First-principles data

formula & system & functional & remark & highest occupied energy level vs. that of the ferroelectric Pca2_1 film, aligned on the anions [eV] & CBO with respect to the polar Pca21 film, aligned at the anions [eV] \\
\hline
Ba-doped tetragonal (P42/nmc) ZrO₂ with Ba on 6.25% of cation sites and compensating vacancies on 3.12% of O sites & in-plane lattice fixed to the polar phase's (111) plane at +2% biaxial strain, most stable orientation of this phase, one Zr₃₀Ba₂O₆₂ special quasirandom structure & HSE06 on r²SCAN+rVV10 geometries & not checked against measurements; the polar phase is strongly distorted; the tetragonal cell is distorted, and is tetragonal only on average & -0.03 & -0.02 \\
Gd-doped tetragonal (P42/nmc) ZrO₂ with Gd on 12.5% of cation sites and compensating vacancies on 3.12% of O sites & in-plane lattice fixed to the polar phase's (111) plane at 0% biaxial strain, most stable orientation of this phase, one Zr₂₈Gd₄O₆₂ special quasirandom structure & HSE06 on r²SCAN+rVV10 geometries & not checked against measurements; a more distorted form of the stress-free polar phase is lower; the tetragonal cell is distorted, and is tetragonal only on average; 4f levels left out & -0.06 & 0.42 \\
O-deficient, N-doped tetragonal Hf₀.₅Zr₀.₅O₂ (P42/nmc) with 3.12% N on anion sites and 1.56% compensating vacancies on O sites & in-plane lattice fixed to the polar phase's (001) plane at -2% biaxial strain, most stable orientation of this phase, one Hf₁₆Zr₁₆O₆₁N₂ special quasirandom structure & HSE06 on r²SCAN+rVV10 geometries & not checked against measurements & 0.31 & 0.65 \\
Mg-substituted Pbca HfO₂ (antipolar orthorhombic), Mg/(all cations) = 6.25%, compensating O vacancy site fraction = 3.12% & in-plane lattice fixed to the polar phase's (111) plane at +2% biaxial strain, most stable orientation of this phase, one Hf₃₀Mg₂O₆₂ special quasirandom structure & HSE06 on r²SCAN+rVV10 geometries & not checked against measurements & -0.02 & -0.01 \\
Ce-doped tetragonal ZrO₂ (P42/nmc) with 6.25% of the cation sites substituted & in-plane lattice fixed to the polar phase's (001) plane at +2% biaxial strain, most stable orientation of this phase, one Zr₃₀Ce₂O₆₄ special quasirandom structure & HSE06 on r²SCAN+rVV10 geometries & not checked against measurements; the tetragonal cell is distorted, and is tetragonal only on average & -0.10 & 0.22 \\
polar Pca2₁ phase of HfO₂ with 6.25 cat.% La and compensating vacancies on 1.56% of O sites & in-plane lattice fixed to the polar phase's (111) plane at +3% biaxial strain, most stable orientation of this phase, one Hf₃₀La₂O₆₃ special quasirandom structure & HSE06 on r²SCAN+rVV10 geometries & not checked against measurements & 0.00 & -0.01 \\
Gd-doped tetragonal (P42/nmc) HfO₂ with Gd on 12.5% of cation sites and compensating vacancies on 3.12% of O sites & in-plane lattice fixed to the polar phase's (111) plane at +2% biaxial strain, most stable orientation of this phase, one Hf₂₈Gd₄O₆₂ special quasirandom structure & HSE06 on r²SCAN+rVV10 geometries & not checked against measurements; the tetragonal cell is distorted, and is tetragonal only on average; 4f levels left out & 0.04 & 0.55 \\
HfO₂:Y,Ta (6.25 and 6.25 cat%, respectively) in the monoclinic P21/c phase & in-plane lattice fixed to the polar phase's (001) plane at +2% biaxial strain, most stable orientation of this phase, one Hf₂₈Y₂Ta₂O₆₄ special quasirandom structure & HSE06 on r²SCAN+rVV10 geometries & not checked against measurements & 0.08 & -0.10 \\
monoclinic Hf₀.₅Zr₀.₅O₂, space group P21/c, doped with beryllium (3.12% of cation sites) and containing 1.56% compensating oxygen vacancies & in-plane lattice fixed to the polar phase's (001) plane at -2% biaxial strain, most stable orientation of this phase, one Zr₁₆Hf₁₅BeO₆₃ special quasirandom structure & HSE06 on r²SCAN+rVV10 geometries & not checked against measurements & -0.02 & -0.21 \\
antipolar Pbca-ZrO₂ with 12.5% of the host cations replaced by cerium & in-plane lattice fixed to the polar phase's (001) plane at -2% biaxial strain, most stable orientation of this phase, one Zr₂₈Ce₄O₆₄ special quasirandom structure & HSE06 on r²SCAN+rVV10 geometries & not checked against measurements & -0.16 & -0.15 \\
Y-doped tetragonal (P42/nmc) ZrO₂ with Y on 12.5% of cation sites and compensating vacancies on 3.12% of O sites & in-plane lattice fixed to the polar phase's (111) plane at 0% biaxial strain, most stable orientation of this phase, one Zr₂₈Y₄O₆₂ special quasirandom structure & HSE06 on r²SCAN+rVV10 geometries & not checked against measurements; a more distorted form of the stress-free polar phase is lower & -0.07 & 0.48 \\
monoclinic HfO₂, space group P21/c, doped with gadolinium (6.25% of cation sites) and containing 1.56% compensating oxygen vacancies & in-plane lattice fixed to the polar phase's (001) plane at 0% biaxial strain, most stable orientation of this phase, one Hf₃₀Gd₂O₆₃ special quasirandom structure & HSE06 on r²SCAN+rVV10 geometries & not checked against measurements; 4f levels left out & -0.05 & 0.50 \\
monoclinic (P21/c) HfO2 with Y on 6.25% of the cation sites and Nb on 6.25% of the cation sites & clamped to the polar phase's (001) plane at +2% biaxial strain, in its own lowest orientation, one quasi-random Hf28Y2Nb2O64 cell & HSE06 on r²SCAN+rVV10 geometries & not checked against measurements & 0.08 & -0.08 \\
antipolar orthorhombic (Pbca) ZrO2 with Ga on 12.5% of the cation sites and compensating vacancies on 3.12% of the O sites & clamped to the polar phase's (111) plane at 0% biaxial strain, in its own lowest orientation, one quasi-random Zr28Ga4O62 cell & HSE06 on r²SCAN+rVV10 geometries & not checked against measurements; the polar phase is strongly distorted & 0.00 & -0.13 \\
tetragonal (P42/nmc) Hf0.5Zr0.5O2 with Sr on 3.12% of the cation sites and compensating vacancies on 1.56% of the O sites & clamped to the polar phase's (111) plane at +1% biaxial strain, in its own lowest orientation, one quasi-random Zr16Hf15SrO63 cell & HSE06 on r²SCAN+rVV10 geometries & not checked against measurements & -0.03 & 0.51 \\
HfO₂:Al,Ta (6.25 and 6.25 cat%, respectively) in the monoclinic P21/c phase & in-plane lattice fixed to the polar phase's (001) plane at 0% biaxial strain, most stable orientation of this phase, one Hf₂₈Al₂Ta₂O₆₄ special quasirandom structure & HSE06 on r²SCAN+rVV10 geometries & not checked against measurements & -0.03 & -0.14 \\
tetragonal P42/nmc phase of Hf₀.₅Zr₀.₅O₂ with 1.56% of the O sublattice left vacant without charge compensation & in-plane lattice fixed to the polar phase's (001) plane at 0% biaxial strain, most stable orientation of this phase, one Hf₁₆Zr₁₆O₆₃ special quasirandom structure & HSE06 on r²SCAN+rVV10 geometries & not checked against measurements & 0.23 & 0.12 \\